DFT results

When the reaction cyclo[CH(CH₂CH₃)CH₂CH₂CH₂CH₂]* → cyclo[C(CH₂CH₃)CH₂CH₂CH₂CH₂]* + H* on Al-terminated RuAl(100) is calculated with rev-vdW-DF2 (remark: this method missed its lab check), the forward barrier Ea,fwd, referenced to the adsorbed reactant is 1.59 eV and the transition-state energy relative to the gas-phase reactant is 1.03 eV.
We ran RPBE//rev-vdW-DF2 on SiH₃OC(CH₃)(CHC(CH₃)(O))* → SiH₂OC(CH₃)(CHC(CH₃)(O))* + H* on Cu(111) (remark: a lower, chelated state may have been missed; it probably has a faster way to split; the reactant is unbound in this method, so this means little) and found that its forward barrier Ea,fwd, referenced to the adsorbed reactant is 0.07 eV.
When decomposition of adsorbed Al(CH₂CHCH₂)(C₂H₅)₂ to adsorbed Al(C₂H₅)₂ and adsorbed CH₂CHCH₂ on Al/Co-terminated CoAl(110) is calculated with rev-vdW-DF2 (remark: this method missed its lab check; a bond is so stretched that an adsorbate may be little more than its pieces; the saddle has no imaginary mode on a rigid slab), the forward barrier Ea,fwd, referenced to the adsorbed reactant is 0.16 eV.
We ran r2SCAN+rVV10//rev-vdW-DF2 on CH₂CHCHCH(a) → CHCHCHCH(a) + H(a) on the Al-terminated (001) face of θ-CuAl₂ (remark: the same calculation in rev-vdW-DF2 missed its lab check) and found that its forward barrier Ea,fwd, referenced to the adsorbed reactant is 1.37 eV.